Formula	Case	Functional	Remark	ZPE correction to the forward barrier (H) [eV]	Zero-point vibrational energy (ZPVE) correction to the forward barrier height, deuterium case [eV]	Zero-point vibrational energy correction to the reverse activation barrier, ordinary hydrogen (¹H) [eV]	Zero-point contribution to the barrier of the back reaction with deuterium [eV]	Change in reaction energy due to zero-point energy, for hydrogen [eV]	Zero-point vibrational energy (ZPVE) correction to the energy of reaction, deuterium case [eV]
regular silicon-silicon bond near the interface of SiO2 on Si0.75Ge0.25(001) biaxially strained to match silicon	1.5 Å into the Si0.75Ge0.25 from interface 1, total charge 0, reaction: Si-Si + H2 → Si-H + H-Si	DFT-r2SCAN	one path at one site in one model; only H's modes are counted; not checked against measurements	-0.099	-0.070	-0.177	-0.125	0.078	0.055